Compound & Symmetry & Case & Theory & Result \\
\hline
monoclinic GeSi$_{5}$N$_{8}$ & Pm, #6 & -1.5% uniaxial deformation along [010] & GFN1-xTB (tight binding) & energy relative to the unstrained cell 2.596 meV/atom; uniaxial stress, positive in tension -4.819 GPa \\
tetragonal HfZr$_{2}$Nb$_{2}$N$_{5}$ & I4mm, #107 & lattice parameters set to HfTa$_{2}$Nb$_{2}$N$_{5}$ values & SCAN & calculated band gap 0.00 eV \\
orthorhombic Al$_{3}$PAs$_{2}$ & Imm2, #44 & - & DFT-PBEsol & lowest optical phonon at the zone centre (negative if imaginary) 91.99 cm⁻¹; mean electronic relative permittivity 9.140; long-wavelength refractive index (mean over directions) 3.023 \\
rhombohedral Si$_{5}$Ge$_{4}$Sn & R3m, #160 & +1.6% isotropic strain within the (0001) plane & DFT-PBE & lattice constant a 4.083 Å; lattice constant c 49.19 Å; density 3.856 g/cm³; mean distance to the nearest neighbour 2.439 Å; shortest distance from Si to its first shell of neighbours 2.369 Å; longest distance from Si to its first shell of neighbours 2.477 Å \\